Task: estimate the GGA-PBEsol result for GaAl5P5As (P3m1).
Answer: heat of formation -0.52 eV atom⁻¹

Task: estimate the AM05 result for Y3MnAl3Si2 (P-62m) (remark: doubtful: it includes the strain energy of another functional's geometry).
Answer: heat of formation -0.62 eV atom⁻¹

Task: estimate the PET-OMat-S (machine-learned potential) result for Co3Rh2PtNi2 (Cm).
Answer: heat of formation 0.02 eV atom⁻¹

Task: estimate the r²SCAN result for RbB3S5 (P1).
Answer: heat of formation -0.77 eV atom⁻¹

Task: estimate the SevenNet-l3i5 (machine-learned potential) result for Ba2IrAuCd4 (Amm2).
Answer: heat of formation -0.35 eV atom⁻¹

Q: What does WC give for SnGeSi8 (Imm2)?
A: The heat of formation is 0.06 eV atom⁻¹.

Q: What does LAK give for PbSn4MgSe6 (P2/m) (remark: doubtful: it includes the strain energy of another functional's geometry)?
A: The heat of formation is -0.49 eV atom⁻¹.

Task: estimate the r²SCAN result for FeRu5Sn6 (C2/m).
Answer: heat of formation -0.06 eV atom⁻¹

Q: What does PET-OMat-S (machine-learned potential) give for Ta3GeN (Cmcm)?
A: The heat of formation is -0.64 eV atom⁻¹.

Task: estimate the r2SCAN-L result for Ni5Cu3In4 (P3m1).
Answer: heat of formation -0.02 eV atom⁻¹

Q: What does r²SCAN give for MnPtPdCu (F-43m) (remark: not the ground state)?
A: The heat of formation is -0.42 eV atom⁻¹.

Task: estimate the PET-OMat-S (machine-learned potential) result for TiMoReS6 (Cm) (remark: doubtful: it includes the strain energy of another functional's geometry).
Answer: heat of formation -0.86 eV atom⁻¹

Task: estimate the HSE result for MgVN2 (P6_3/mmc) (remark: doubtful: it includes the strain energy of another functional's geometry).
Answer: heat of formation -1.10 eV atom⁻¹

Task: estimate the HSE result for Ti4Pt5Pd (P4/mmm).
Answer: heat of formation -0.87 eV atom⁻¹

Task: estimate the SevenNet-l3i5 (machine-learned potential) result for MgAl2SiO6 (P-3m1) (remark: doubtful: it includes the strain energy of another functional's geometry).
Answer: heat of formation -2.62 eV atom⁻¹

Task: estimate the GGA-PBEsol result for Sc3Au2Ag (P4/mmm).
Answer: heat of formation -0.66 eV atom⁻¹

Q: What does MACE-MPA-0 (machine-learned potential) give for ScAgLiAl (F-43m)?
A: The heat of formation is -0.30 eV atom⁻¹.

Task: estimate the optB88-vdW result for CsK2Au3C6 (C2/m) (remark: doubtful: it includes the strain energy of another functional's geometry).
Answer: heat of formation 0.09 eV atom⁻¹

Q: What does r²SCAN give for Hf2MnPt9 (P4/mmm)?
A: The heat of formation is -0.95 eV atom⁻¹.

Q: What does MACE-MPA-0 (machine-learned potential) give for FeCoNi4 (Pmmm)?
A: The heat of formation is -0.03 eV atom⁻¹.

Q: What does LDA give for MgNi6As4 (P-6m2) (remark: doubtful: it includes the strain energy of another functional's geometry)?
A: The heat of formation is -0.34 eV atom⁻¹.

Q: What does r²SCAN give for Rb2K2Zn2SnSi (Amm2)?
A: The heat of formation is -0.16 eV atom⁻¹.

Q: What does optB88-vdW give for Cu2HgSiO4 (Pmn2_1)?
A: The heat of formation is -1.38 eV atom⁻¹.

Q: What does r2SCAN+rVV10 give for HfPdCo (I4mm)?
A: The heat of formation is -0.42 eV atom⁻¹.